First-principles data

r2SCAN run on MgVMnH6 in P4/nmm finished: energy of formation = -0.2 eV per atom